Computed values

Mg₄Cd₈Zn₄OTe₁₅ (P1, #1) was studied in HSEsol, where its formation energy equals -0.69 eV/atom.